Computed values

When the SiIOCH₃ adsorbate on the Si termination of HfSi(210) (axis convention b < c < a) is calculated with rev-vdW-DF2 (remark: this method missed its lab check), the formation energy, gas references CH₄, H₂O, SiH₄, HI and H₂ is -1.99 eV.

We ran ωB97M-V//r2SCAN+rVV10 on the reaction Hf(NMe2)2* + F* + HNMe2(g) → Hf(NMe2)3* + HF(g) at a top Hf atom (originally bonded to 6 F; already out on the surface, 6.3 Å from its lattice site) on fluorinated monoclinic HfO₂(-111) surface at a F coverage of 18.3 nm⁻² (in a rebuilt form of the surface, 1.31 nm² cell) (remark: not checked against measurements; includes a rearrangement of the surface; the last uptake includes an O atom's return to its site; the surface has many rebuilt forms, and lower ones may exist; the surface is metastable, as it has a lower form) and found that its ligand uptake energy (negative = exothermic) is 1.41 eV.